* tetragonal Sr2LaAg (No. 99): DFT (r2SCAN) average Bader volume per Sr atom 37.0 Å3, average Bader volume per La atom 43.8 Å3, average Bader volume per Ag atom 40.9 Å3
* K3LaCl6 (P21/c): r2SCAN+rVV10 shifted to the HSE06 gap lowest photon energy with direct absorption coefficient α_dir ≥ 1 μm⁻¹ 6.93 eV, calculated energy difference ΔE (absorption onset minus band gap) 0.06 eV, lowest photon energy with direct absorption coefficient α_dir ≥ 10 μm⁻¹ 6.99 eV, α at 589 nm (direct transitions only) 0.00 per μm, η_max of an ideal 0.5 μm thick solar cell (direct transitions only) 0.0 %
* CaNiPtO4 (Imma): r2SCAN+U m*_h,a 0.74 m₀, c-axis hole effective mass 14 m₀, hole effective mass along b 16 m₀
* tetragonal CeScSi (No. 139): DFT (r2SCAN) first-neighbor distance r(Sc–Si) 2.89 angstrom, first-neighbor distance r(Ce–Si) 3.18 angstrom
* monoclinic BaPb4Zr2Ti3O15 (No. 6): DFT (r2SCAN) E_form -2.77 eV per atom
* monoclinic AuTeSe4 (No. 12): r2SCAN+rVV10 N_5d(E_F) of Au in states/(eV·Au atom) 0.36, N_5s(E_F) of Te in states/(eV·Te atom) 0.026, N_5p(E_F) of Te in states/(eV·Te atom) 0.23, N_4p(E_F) of Se in states/(eV·Se atom) 0.41
* orthorhombic CaMn2B6 (No. 71): DFT (r2SCAN) average Ca Bader charge 1.38 e, average Mn Bader charge 0.78 e, average B Bader charge -0.49 e
* Tl2AgUSe4 (P2/m): r2SCAN+rVV10 first-neighbor distance r(U–Se) 2.69 angstrom, first-neighbor distance r(Ag–Se) 2.79 angstrom, first-neighbor distance r(Tl–Se) 3.18 angstrom
* rhombohedral Sc4RhPd2 (No. 166): DFT (r2SCAN) bulk modulus 101 GPa
* monoclinic Li7VAs4 (No. 15): DFT (r2SCAN) m_e* along b 2.1 m₀, electron effective mass m_e* at 9° from c 2.1 m₀, electron eff. mass (9° off the (100) normal) 4.6 m₀
* tetragonal RbK2BN2 (No. 139): DFT (r2SCAN) splitting of the top two valence bands 0.00 eV
* tetragonal Fe3Ni4Al (No. 139): DFT (r2SCAN) number of electrons in occupied 3d states per Fe atom 6.7, E_F-referenced center of mass of the occupied Fe 3d partial DOS -3.24 eV, number of electrons in occupied 3d states per Ni atom 8.8, E_F-referenced center of mass of the occupied Ni 3d partial DOS -2.51 eV, number of electrons in occupied 3p states per Al atom 2.7, E_F-referenced center of mass of the occupied Al 3p partial DOS -4.36 eV